DFT results

## amorphous indium-gallium oxide (1:1 In:Ga), O atom (neighbours In at 2.09 Å (which has 5 O), In at 2.09 Å (5 O), In at 2.15 Å (6 O); 2.42 Å from the defect) at an O vacancy (charge +2; the missing O was bonded to 3 In and 1 Ga; nearest metals Ga at 2.0 Å, In at 2.3 Å, In at 2.5 Å, In at 2.7 Å and In at 3.3 Å), 1 eV smearing, energy calibration from the experimental ZnO peak position
r2SCAN with a full core hole results
remark: not checked against measurements; a learned potential made the glass
O K-edge σ_abs at peak 1 of 3: 0.88 Mb
O K-edge absorption cross section at the 2nd of 3 peaks: 0.80 Mb
O K-edge absorption cross section at the 3rd of 3 peaks: 0.36 Mb

## clean C54-TiSi2(001), reaction MoOF4 → MoOF3* + F*, in-plane cell area 1.57 nm²
optB88-vdW//r2SCAN+rVV10 results
remark: not checked against measurements; its electronic state is in doubt; other bonds change too; the slab has a lower form
reaction energy before product desorption, relative to the separated reactants: -5.36 eV

## wet chemical oxidation of the Si-Ge bond in SiGe (cluster model SiH(SiH3)2-GeH3) by aqueous H2O2, with 3 extra water molecules treated explicitly, 1 mol L⁻¹ etchant, oxidation via a multistep mechanism
ωB97M-V/SMD//B3LYP-D4 results
remark: this method missed its lab check; ωB97M-V's barriers for Ge and SiGe are far above those from measured etch rates
gas-phase electronic component of the free-energy barrier at 25 °C: 76.3 kJ mol⁻¹
continuum solvation correction ΔΔG_solv to the free-energy barrier at 25 °C: 8.7 kJ mol⁻¹
ΔZPE‡ at 25 °C: -3.4 kJ mol⁻¹
thermal enthalpy part of the Gibbs energy barrier at 25 °C: -2.2 kJ mol⁻¹
entropic contribution (−TΔS‡) to the Gibbs free energy of activation at 25 °C: 58.2 kJ mol⁻¹

## dissociation of surface-bound cyclo[CH(SiCl)CHCHCHCH] into cyclo[CH(Si)CHCHCHCH]* and Cl* on TaSi2(10-12) terminated by Si
rev-vdW-DF2 results
Cl-Si bond length in the transition state (breaking bond): 3.03 angstrom
modulus of the imaginary harmonic frequency of the transition structure on a rigid slab: 55 cm-1
net adsorbate charge at the transition state from Bader analysis: -1.99 e
ZPE correction to the forward barrier: -0.02 eV

## monoclinic HfO2 in No. 14, complex formed by an interstitial fluorine atom and a substitutional aluminum impurity at the hafnium site, charge -1, spin 1/2, about C1 symmetry, nucleus: O with 1 O at 2.07 Å and 3 Hf at 2.08 to 2.16 Å, 2.07 Å from the atom with the most spin
HSE06 hybrid DFT results
remark: this charge is never the stable one
¹⁷O principal hyperfine coupling constant (smallest in magnitude): 6.70 MHz
oxygen-17 hyperfine interaction tensor eigenvalue with the middle absolute value: 7.21 MHz
¹⁷O principal hyperfine coupling constant (largest in magnitude): -173 MHz
core-polarization contribution to the ¹⁷O isotropic hyperfine coupling constant: 51.7 MHz

## elementary step RuF2(ads) + H(ads) → RuF(ads) + HF(ads) on CsCl-type RuSi(110) with Ru/Si termination
r2SCAN+rVV10//rev-vdW-DF2 results
remark: the same calculation in rev-vdW-DF2 missed its lab check
ΔE‡ from the separately adsorbed reactants: 0.94 eV

## gas-phase dissociation Zn(OMe)2 → Zn(OMe) + OCH3
B2GP-PLYP-D3(BJ)//ωB97X-D3(BJ) results
remark: not checked against measurements
bond dissociation energy at 0 K: 3.54 eV

## LuPtIn in No. 189, r²SCAN geometry
LAK results
average carrier speed at the Fermi level: 5.38 ×10⁵ m/s

## heavily Bi-doped 4H-SiC (P6_3mc) with 2.08% substitution on the C sublattice (1.0×10²¹ cm⁻³), r2SCAN cell dimensions of the dopant-free crystal, periodic neutral dopants, h site 4-fold coordinated by Si, local point group 3m, spin-orbit effects excluded
r2SCAN meta-GGA results
remark: not checked against measurements; another form is close in energy, and other methods may prefer it; the valence band edge is ill-defined
calculated mean energy of the Bi p level in the gap (above the valence band edge): 0.19 eV
calculated bottom of the Bi p level in the gap (above the valence band edge): -0.03 eV
calculated top of the Bi p level in the gap (above the valence band edge): 0.38 eV
electron occupancy of the Bi p-derived defect level in the gap: 100 %
share on Bi of the Bi p level in the gap: 28 %

## amorphous In-Ga oxide (In:Ga = 3:1), O atom (bonded to 4 In; 3.32 Å from the defect) at interstitial H (charge +1; as a hydroxyl; nearest metals In at 2.5 Å, In at 2.6 Å, In at 2.8 Å, In at 2.9 Å and In at 2.9 Å)
r2SCAN meta-GGA results
remark: such values missed their lab check; a learned potential made the glass; the sign means little, as η is near 1
C_Q (e²qQ/h) of ¹⁷O: 1.82 MHz
η (EFG): 0.98

## Ru(0001) (clean surface), reaction TiCl4 → TiCl3* + Cl* at a full inhibitor layer of acetylacetone (enol) (bound by Hacac → C5H7O2* + ½ H2; 2.5 per nm²), 10 Pa gas pressure, 1.57 nm² cell
transition-state theory on rev-vdW-DF2//r2SCAN+rVV10 results
remark: not checked against measurements; from a constrained structure, not a true saddle; other bonds change too; the inhibitors move aside, over an unknown barrier; the top may be a constrained point on the way into the layer; with estimated vibrations
common logarithm of the forward reaction rate coefficient (per second, from the adsorbed state) at 250 °C: 8.8

## TeO2F⁻ + F dissociation channel of electron attachment to an isolated TeO2F2 molecule
PBE0-D3(BJ)//ωB97X-D3(BJ) results
remark: not checked against measurements
reaction threshold energy from thermochemistry at 0 K: -0.96 eV